## Ag(110) [Fm-3m] deposited on NaAlF4(010) [Cmcm]
r2SCAN+rVV10 with HSE06 band edges results
remark: this method failed a lab check: a barrier's change between two metals on one substrate
electron injection barrier: 2.88 eV
hole injection barrier: 6.42 eV

## WSi2N4 on GaTe
r2SCAN+rVV10 with HSE06 band edges results
conduction-band edge of WSi2N4 above that of GaTe: 0.540 eV

## GeS(001) [Pnma] on CdCN2(01-12) [R-3m]
r2SCAN+rVV10 results
work per unit area to separate the interface into two free surfaces: 0.335 J/m^2
shortest nearest-neighbor distance across the interface: 2.91 Å
interface dipole: -0.339 eV

## C14 Be2V(11-22) surface
r2SCAN results
specific surface energy: 2.90 J/m^2

## NdTe(100) [Fm-3m] on PmPo(100) [Fm-3m]
r2SCAN+rVV10 results
work per unit area to separate the interface into two free surfaces: 0.965 J/m^2
shortest nearest-neighbor distance across the interface: 3.09 Å
contact potential: -0.350 eV

## Cu2GaAlSe4 (space group I-4)
r2SCAN results
ρ_calc: 5.16 g/cm^3
decomposition energy ΔEd (compound minus competing phases): 1 meV/atom
E_coh: 3.70 eV/atom

## R-3c Al2O3(0001) on R-3m LiCoO2(0001)
r2SCAN+rVV10 with HSE06 band edges results
valence-band edge of Al2O3 above that of LiCoO2: -0.256 eV
conduction-band edge of Al2O3 above that of LiCoO2: 3.69 eV

## MoO2(010) [P2_1/c] on ScRh3(111) [Pm-3m]
r2SCAN+rVV10 results
work per unit area to separate the interface into two free surfaces: 3.03 J/m^2
shortest nearest-neighbor distance across the interface: 2.08 Å
contact potential: 1.84 eV

## Cr3C(010) [Pnma] on CaF2(111) [Fm-3m]
r2SCAN+rVV10 results
remark: this method failed a lab check: work of separation
work per unit area to separate the interface into two free surfaces: 1.36 J/m^2

## Ca(110) [Fm-3m] on RuSb2(110) [Pnnm]
r2SCAN+rVV10 results
remark: this method failed a lab check: work of separation
work per unit area to separate the interface into two free surfaces: 2.35 J/m^2

## TmAu(100) [Pm-3m] on SiS2(010) [Ibam]
r2SCAN+rVV10 results
remark: this method failed a lab check: work of separation
work per unit area to separate the interface into two free surfaces: 2.36 J/m^2

## Zn2SnO4(101) [Imma] [spinel (111)] on MoS2(0001) [R3m]
r2SCAN+rVV10 results
work per unit area to separate the interface into two free surfaces: 0.442 J/m^2
shortest nearest-neighbor distance across the interface: 2.49 Å
interface dipole: 1.88 eV

## ordered Ge0.125Si0.875 (space group R3m, #160)
r2SCAN results
formation energy per atom: 0.01 eV/atom

## RuAl(110)/1L PbI2
r2SCAN+rVV10 results
remark: the sheet didn't stay whole
unrelaxed work of adhesion: 1.07 J/m^2
interlayer distance: 2.63 Å
work function Φ of the contact: 4.82 eV
vacuum level change (sheet-covered minus bare surface): -0.260 eV

## HfSe2(0001) [P-3m1] on BaZnOS(110) [Cmcm], fit 3
r2SCAN+rVV10 results
work per unit area to separate the interface into two free surfaces: 0.426 J/m^2
shortest nearest-neighbor distance across the interface: 2.48 Å
interface dipole: 0.137 eV

## InOF(011) [Fddd] on top of SnO2(110) [P4_2/mnm]
r2SCAN+rVV10 with HSE06 band edges results
valence-band edge of InOF above that of SnO2: 0.334 eV
conduction-band edge of InOF above that of SnO2: 0.625 eV

## PbWO4(101)/CuPd(110) interface
r2SCAN+rVV10 results
interfacial distance: 2.13 Å

## InGaSb2(100) [P-4m2] [zincblende (110)] on CdTe(110) [F-43m]
r2SCAN+rVV10 results
work per unit area to separate the interface into two free surfaces: 0.917 J/m^2
shortest nearest-neighbor distance across the interface: 2.71 Å
interface dipole: -0.0372 eV

## vertical PtSeTe/BiTeI heterostructure of monolayers
r2SCAN+rVV10 results
remark: unreliable, as it has next to no gap
interlayer binding energy: 12.1 meV/Å^2
interlayer distance: 3.78 Å
interface dipole: -0.0480 eV

## Ta4AlC3(0001) [P6_3/mmc] on Ga2O3(01-12) [R-3c], fit 2
r2SCAN+rVV10 results
remark: this method failed a lab check: work of separation
work per unit area to separate the interface into two free surfaces: 3.00 J/m^2

## Ag(110) [Fm-3m] deposited on Bi12GeO20(110) [I23]
r2SCAN+rVV10 with HSE06 band edges results
remark: this method failed a lab check: a barrier's change between two metals on one substrate
electron injection barrier: 1.04 eV
hole injection barrier: 2.33 eV

## ZrSi2(010) [Cmcm] on InS(100) [Pnnm]
r2SCAN+rVV10 results
remark: this method failed a lab check: work of separation
work per unit area to separate the interface into two free surfaces: 0.972 J/m^2

## Li3As(0001) [P6_3/mmc] on top of Si3N4(10-10) [P6_3/m]
r2SCAN+rVV10 with HSE06 band edges results
valence-band edge of Li3As above that of Si3N4: 1.48 eV
conduction-band edge of Li3As above that of Si3N4: -3.22 eV

## HfSiS(001) [P4/nmm] on ZnTiO3(10-14) [R-3]
r2SCAN+rVV10 results
shortest nearest-neighbor distance across the interface: 2.20 Å
interface dipole: 0.210 eV

## InAs/InAs0.75Sb0.25 on InAs(001)
HSE06 + spin-orbit coupling results
conduction-band edge of InAs0.75Sb0.25 above that of InAs: 0.0663 eV
valence-band edge of InAs above that of InAs0.75Sb0.25: -0.304 eV
calculated energy gap of InAs: 0.300 eV
calculated energy gap of InAs0.75Sb0.25: 0.0625 eV

## vertical ZrSe3/In2Se3-tet heterostructure of monolayers
r2SCAN+rVV10 with HSE06 band edges results
remark: this method failed a lab check: barrier for holes
valence-band edge of In2Se3-tet above that of ZrSe3: 0.282 eV

## Al(110) [Fm-3m] on LaOS(111) [Cmce]
r2SCAN+rVV10 results
remark: this method failed a lab check: work of separation
work per unit area to separate the interface into two free surfaces: 1.35 J/m^2

## I41/a HfGeO4(001) on R3m Sb2TeSe2(0001)
r2SCAN+rVV10 results
work per unit area to separate the interface into two free surfaces: 0.321 J/m^2
shortest nearest-neighbor distance across the interface: 3.27 Å
interface dipole: 0.456 eV

## Fm-3m TiN(100) on P63/mmc AgAlO2(10-10)
r2SCAN+rVV10 with HSE06 band edges results
remark: this method failed a lab check: a barrier's change between two metals on one substrate
electron injection barrier: 0.179 eV
hole injection barrier: 2.70 eV

## Hf5Si3(10-10) [P6_3/mcm] on NbRu(101) [P4/mmm]
r2SCAN+rVV10 results
work per unit area to separate the interface into two free surfaces: 4.85 J/m^2
shortest nearest-neighbor distance across the interface: 2.39 Å
contact potential: 0.0142 eV

## R-3c InBO3(10-14) on Fd-3m C(100)
r2SCAN+rVV10 results
work per unit area to separate the interface into two free surfaces: 1.88 J/m^2
shortest nearest-neighbor distance across the interface: 1.40 Å
interface dipole: -0.517 eV

## R-3m RbYS2(0001) on Fm-3m CaS(100)
r2SCAN+rVV10 with HSE06 band edges results
valence-band edge of RbYS2 above that of CaS: 2.86 eV
conduction-band edge of RbYS2 above that of CaS: 2.68 eV